Simulation summary

HfPd [Pmma] by HSE03+SOC => density of states within about 0.2 eV of the Fermi level 0.576 states/eV per atom, mean Fermi velocity 4.536 10⁵ m/s
H2InBr5 [P1] by DD-r²SCANH => calculated smallest direct gap 5.491 eV
CuHg₂GaTe₂S₂ [C2] by DFT-PBEsol (remark: doubtful: the gap is so narrow that the bands may be crossed or inverted) => calculated band gap 0.0 eV
B3 BeS, ε_biax = -3% in the (001) plane by DFT (LDA) => calculated band gap 2.6 eV [experiment: unstrained BeS (F-43m): band gap = 5.5 eV]
BaCa3H4N4 [I4mm] by PBEsol+D3 => volume 13 Å³ per atom
Ta₃NbCo₄Si₄ [P4̄3m] by hybrid DFT (HSE06) => calculated band gap 1.8 eV
ScNb₂B₆ [P6/mmm] by hybrid DFT (HSE06) (remark: doubtful: it includes the strain energy of another functional's geometry) => formation energy -0.9 eV per atom
HfTaCN [Pmma], in the unit cell of HfZrCN by OFR2 => density of states within about 0.2 eV of the Fermi level 0.284 states/eV per atom